Simulation summary

CoZr6Si2 (space group P31m), Zn-on-Co substitution, 1 in every 6 substituted by r2SCAN+rVV10 -> substitutional energy -0.1 eV
InGa2P3 (space group P-4m2), neutral H interstitial, 24-atom cell by r2SCAN -> maximum change in position of a host atom 0.407 Å
CdMgTe2 (space group Pmc2_1) by PBEsol -> V/N 34 Å³ per atom
YbCsI3 (space group Pnma), (100) face, 8.6 Å thick by PBEsol -> E_vac − E_VBM 3.4 eV
AlGa2NP2 (space group Cm), neutral missing Ga atom (site 1 of 4), 36-atom host supercell, chemical potentials taken from the elemental phases by HSE06 (remark: doubtful: it includes the strain energy of another functional's geometry) -> formation energy 1.1 eV
Zr6Al2P (space group P-62m) by HSE06 -> bulk elastic modulus 124 GPa
Sc3NiAu2 (space group P-3m1), (10-10) surface, 8.0 Å film by HSEsol -> workfunction 3.5 eV
PdVTe4 (space group Cm), two-dimensional (2D) nanosheet, 2 ML by HSE03 -> maximum atom-resolved spin moment 1.647 μ_B
Al3Co3NbTa2Li3 (space group Imm2) by r2SCAN+rVV10 (remark: doubtful) -> hole effective mass (harmonic mean over directions) 0.432 mₑ
beta-MoZnO4, Ge-on-O substitution (2-fold site), 12.5% Ge-doped by r2SCAN+D3(BJ) (remark: doubtful) -> calculated largest gap near E_F 0.577 eV [experiment: undoped MoZnO4 (wolframite, P2/c): band gap 3.22 eV]
TiCaF5 (space group C2/c), S-on-F substitution (site 1 of 3), 1 in every 20 substituted by PBEsol+DMFT -> largest persistent d-electron local moment in the paramagnet 0.982 μ_B, largest instantaneous d-shell magnetic moment 1.220 μ_B
RhLiF6 (space group R-3) by PBEsol -> density of states N(E) averaged over approximately E_F ± 0.4 eV 0.515 states/eV per atom, spin polarization P close to the Fermi level -85.02 %, maximum atom-resolved spin moment 1.147 μ_B
TaO2 (space group I4_1/a), (110) face, 10.2 Å thick by r2SCAN -> density of states N(E) averaged over approximately E_F ± 0.2 eV 0.225 states/eV per atom
HfTaN (space group P4/nmm), Zr substituting for Ta, 1 in 8 by r2SCAN -> unit-cell edge length a 3.301 Å, c-axis length 7.837 Å, average distance from the impurity site to its closest neighbour 2.188 Å, relative variation of the volume per atom 1.056 %
TiMoCu (space group P4/nmm), neutral Ti-on-Cu antisite, 24-atom cell by r2SCAN -> mean outward relaxation of the nearest neighbours around the defect 0.044 Å, maximum change in position of a host atom 0.104 Å
AlGaPd (space group I4mm), Zn-on-Ga substitution, 1 in every 9 substituted by HISS -> density of states N(E) averaged over approximately E_F ± 0.4 eV 0.191 states/eV per atom
Ga8Al2N4As5P (space group Pm) by PBEsol -> formation energy per atom -0.2 eV atom⁻¹
InSc3N4 (space group Cmmm), O-on-N substitution (site 3 of 4), 1 in every 16 substituted by AM05 -> calculated largest gap near E_F 0.716 eV, calculated highest occupied to lowest unoccupied eigenvalue gap 0.000 eV
Sn4SeTe3 (space group P2/c), N-on-Se substitution, 1 in every 4 substituted by r2SCAN -> calculated highest occupied to lowest unoccupied eigenvalue gap 0.000 eV
Nb5TaC3 (space group R3), neutral Ta interstitial, 36-site supercell by r2SCAN -> maximum change in position of a host atom 2.146 Å
SrRuGe3 (space group P63/mmc), (11-20) surface, 9.2 Å film by HISS -> workfunction 4.2 eV
NdNaSe2 (space group R-3m), (11-20) face, 8.4 Å thick by SevenNet-l3i5 (machine-learned potential) -> surface energy per unit area 0.6 J/m2
Pt4B (space group R-3m), (0001) face, 21.0 Å thick by HSE06 -> calculated energy gap 0.0 eV
HfTa3 (space group P4/mmm) by r2SCAN -> density of states N(E) averaged over approximately E_F ± 0.4 eV 1.415 states/eV per atom, G_VRH 51.55 GPa, modulus of elasticity (Hill average) 140.5 GPa, enthalpy of mixing ΔH_mix with respect to pure Im-3m tantalum and Im-3m hafnium 71.49 meV/atom, Poisson's ratio ν_H in the Hill approximation 0.363, longitudinal sound speed in the polycrystalline material 3.891 km s⁻¹
Ga3PSb2 (space group R3), neutral O interstitial defect, 24-atom host supercell, chemical potentials taken from the elemental phases by SevenNet-0 (machine-learned potential) -> formation energy -1.7 eV
SnHgCs2Te4 (space group I-42m) by PET-OMat-S (machine-learned potential) -> bulk elastic modulus 13 GPa
Mo3WS4Te4 (space group Pmm2), neutral missing Mo atom (next to 2 S and 4 Te), 24-atom host supercell, chemical potentials taken from the elemental phases by r2SCAN (remark: doubtful: it includes the strain energy of another functional's geometry) -> formation energy 4.0 eV
In2Ti2O7 (space group C2/m), H substituting for O (2-fold site), 1 in 21 by r2SCAN -> cell spin magnetic moment 1 μ_B, maximum atom-resolved spin moment 0.361 μ_B
Ga2Zn2Pt2Mg (space group R-3m), Ni-on-Pt substitution, 1 in every 8 substituted by r2SCAN -> substitutional energy 1.2 eV
Ag5LaF8 (space group I-4m2), Au-on-Ag substitution (site 2 of 2), 1 in every 10 substituted by HSE06 -> calculated largest gap near E_F 2.723 eV, calculated highest occupied to lowest unoccupied eigenvalue gap 2.723 eV
La3PAs2 (space group Immm) by PBEsol -> θ_D from elastic constants 296.9 K
GdScO3 (space group Pnma) by HISS -> total magnetic moment per atom 1.4 μB per atom